DFT results

## BN [F-43m], Mg on B's site next to interstitial H, charge -1, spin 1/2, about C3v symmetry, nucleus: N with 4 B at 1.54 to 1.61 Å, 1.83 Å from the atom with the most spin, mean of 3 alike
r2SCAN on HSE06 geometries results
remark: this charge is never the stable one; in a test radical the isotropic part was over 25% off the all-electron value
isotropic ¹⁴N hfcc: 24.9 MHz
dipolar hyperfine coupling T of ¹⁴N (A∥ = A_iso + 2T): 3.15 MHz

## wurtzite GaN [P63mc], F on N's site next to P on N's site, charge +1, spin 1/2, about C1 symmetry, nucleus: N with 4 Ga at 1.92 to 1.96 Å, 3.43 Å from the atom with the most spin, mean of 2 alike
PBEsol on HSE06 geometries results
remark: this charge is never the stable one
isotropic ¹⁴N hfcc: 17.4 MHz
dipolar hyperfine coupling T of ¹⁴N (A∥ = A_iso + 2T): 2.66 MHz
integrated spin magnetization in the atom's Voronoi volume: 0.059 electrons

## wurtzite AlN [P63mc], S on N's site next to a vacancy of Al, charge +1, spin 3/2, about Cs symmetry, nucleus: N with 3 Al at 1.88 to 1.90 Å, with the most spin, mean of 3 alike
PBEsol on HSE06 geometries results
remark: the ground state is unsure
isotropic ¹⁴N hfcc: 7.28 MHz
dipolar hyperfine coupling T of ¹⁴N (A∥ = A_iso + 2T): 10.6 MHz
¹⁴N NQCC: 4.61 MHz
integrated spin magnetization in the atom's Voronoi volume: 0.708 electrons

## monoclinic ZrO2 [P21/c], N on O's site next to Ti on Zr's site, charge +2, spin 1/2, on the O site with 3 Zr at a mean 2.09 Å, about C1 symmetry, nucleus: N with 1 O at 1.36 Å, 1 Ti at 2.02 Å and 1 Zr at 2.37 Å, part of the defect and with the most spin
HSE06 hybrid DFT results
isotropic ¹⁴N hfcc: 33.3 MHz
dipolar hyperfine coupling T of ¹⁴N (A∥ = A_iso + 2T): 40.2 MHz
¹⁴N NQCC: -5.70 MHz
EFG asymmetry parameter η: 0.62
integrated spin magnetization in the atom's Voronoi volume: 0.788 electrons
N_s↑ − N_s↓ in the atom's PAW sphere: 0.022 electrons